Calculated properties

With PBE, we obtain for Na3CoO3 in I-43m (-2.25% uniaxial deformation along [001], cell otherwise fixed) a mean distance to the closest neighbouring atom of 2.016 Å, a min. Co–1NN distance of 1.780 Å and a longest Co bond length in the first coordination shell of 1.785 Å.
With LDA, we obtain for a two-dimensional crystal of PtS2 (platinum disulfide) a mean distance to the closest neighbouring atom of 2.367 Å, a height difference Δz between the highest and lowest atoms of 2.432 Å, a cell parameter a of 3.517 Å and an avg. NN distance at the Pt site (6 neighbors) of 2.367 Å.
Calculations on In2Ga2Se3Te in P3m1 (+1.5% shear strain between [1-100] and [0001]) with r²SCAN+D3(BJ) yield a mean distance to the closest neighbouring atom of 2.583 Å, a min. Ga–1NN distance of 2.438 Å and a longest Ga bond length in the first coordination shell of 2.637 Å.
With r²SCAN, we obtain for NaScF4 (sodium scandium tetrafluoride) in P-6 (+2% biaxial strain in (11-20), no Poisson relaxation) a mean distance to the closest neighbouring atom of 2.196 Å, a min. F–1NN distance of 2.142 Å and a longest F bond length in the first coordination shell of 2.752 Å.
With PBEsol, we obtain for Mo3Ru6Ni in P3m1 (+1.5% uniaxial deformation along [1-100], cell otherwise fixed) a mean distance to the closest neighbouring atom of 2.621 Å, a min. Ru–1NN distance of 2.543 Å and a longest Ru bond length in the first coordination shell of 2.744 Å.
With PBE, we obtain for Zn2As2O7 (zinc pyroarsenate) in C2/m (at the lattice parameters of Zn2V2O7) a mean distance to the closest neighbouring atom of 1.771 Å and an avg. NN distance at the As site (4 neighbors) of 1.726 Å.
Calculations on YScAlN3 in P3m1 (at the lattice parameters of YScGaN3) with PBE yield a mean distance to the closest neighbouring atom of 2.259 Å and an avg. NN distance at the Al site (6 neighbors) of 2.200 Å.
Calculations on eta-AuSn4 in Ccce (+1.5% biaxial strain in (010), no Poisson relaxation) with r²SCAN yield a mean distance to the closest neighbouring atom of 2.913 Å, a min. Sn–1NN distance of 2.913 Å and a longest Sn bond length in the first coordination shell of 3.105 Å.
With PBE+D3(BJ), we obtain for WMoS2Se2 in P3m1 (+2.4% [11-20]/[0001] shear strain) a mean distance to the closest neighbouring atom of 2.456 Å, a min. W–1NN distance of 2.411 Å and a longest W bond length in the first coordination shell of 2.531 Å.
With r²SCAN, we obtain for Ti2ZrVSi4 in Pmmm (at the lattice parameters of Ti2TaVSi4) a mean distance to the closest neighbouring atom of 2.524 Å and an avg. NN distance at the Zr site (12 neighbors) of 2.798 Å.
Calculations on Sn3HfO8 in Cmmm (at the lattice parameters of Sn3GeO8) with PBE yield a mean distance to the closest neighbouring atom of 2.041 Å and an avg. NN distance at the Hf site (6 neighbors) of 2.053 Å.
With PBE, we obtain for Hf2ZrNb2N5 in R-3m (+2% biaxial strain in (0001), no Poisson relaxation) a mean distance to the closest neighbouring atom of 2.270 Å, a min. N–1NN distance of 2.257 Å and a longest N bond length in the first coordination shell of 2.348 Å.
With PBE, we obtain for NbMnP in Pnma (-3% uniaxial deformation along [010], cell otherwise fixed) a mean distance to the closest neighbouring atom of 2.362 Å, a min. Mn–1NN distance of 2.264 Å and a longest Mn bond length in the first coordination shell of 2.918 Å.
With PBE, we obtain for Co2AlCu in P-6m2 (at the lattice parameters of Co2NiCu) a mean distance to the closest neighbouring atom of 2.483 Å and an avg. NN distance at the Al site (12 neighbors) of 2.488 Å.
Calculations on TaNbCo4 in P-6m2 (+2.4% biaxial strain in (0001), no Poisson relaxation) with PBEsol yield a mean distance to the closest neighbouring atom of 2.500 Å and a longest Ta bond length in the first coordination shell of 2.944 Å.
With r²SCAN, we obtain for GeSi5N8 in Pm (-3% biaxial strain in (010), no Poisson relaxation) a mean distance to the closest neighbouring atom of 1.701 Å, a min. Si–1NN distance of 1.679 Å and a longest Si bond length in the first coordination shell of 1.728 Å.
Calculations on Al2S2Te in I41md (at the lattice parameters of Ga2S2Te) with r²SCAN yield a mean distance to the closest neighbouring atom of 2.340 Å and an avg. NN distance at the Al site (4 neighbors) of 2.370 Å.
With PBE, we obtain for YSc2In2N5 in Immm (+1.6% biaxial strain in (001), no Poisson relaxation) a mean distance to the closest neighbouring atom of 2.315 Å, a min. N–1NN distance of 2.254 Å and a longest N bond length in the first coordination shell of 2.424 Å.
Calculations on GeBi4Te7 in P-3m1 (+6.75% [11-20]/[1-100] shear strain) with rev-vdW-DF2 yield a mean distance to the closest neighbouring atom of 3.045 Å, a min. Ge–1NN distance of 2.974 Å and a longest Ge bond length in the first coordination shell of 3.075 Å.
Calculations on Au2Pb in Fd-3m ((001) plane strained biaxially by +0.8%) with r²SCAN yield a mean distance to the closest neighbouring atom of 3.000 Å, a min. Pb–1NN distance of 3.315 Å and a longest Pb bond length in the first coordination shell of 3.492 Å.
With PBEsol, we obtain for AuGa3 in Amm2 (+3% shear strain between [010] and [100]) a mean distance to the closest neighbouring atom of 2.686 Å, a min. Ga–1NN distance of 2.678 Å and a longest Ga bond length in the first coordination shell of 3.057 Å.
With PBEsol, we obtain for TmAs (thulium arsenide) in Fm-3m (at the lattice parameters of TmSb) a mean distance to the closest neighbouring atom of 3.058 Å and an avg. NN distance at the As site (6 neighbors) of 3.058 Å.
Calculations on ScTiInC in P-6m2 (+1.8% [0001]/[11-20] shear strain) with PBEsol yield a mean distance to the closest neighbouring atom of 2.386 Å, a min. Ti–1NN distance of 2.108 Å and a longest Ti bond length in the first coordination shell of 2.112 Å.
With PBEsol, we obtain for Li2Ag in P6/mmm (at the lattice parameters of Li2Pt) a mean distance to the closest neighbouring atom of 2.477 Å and an avg. NN distance at the Ag site (14 neighbors) of 2.721 Å.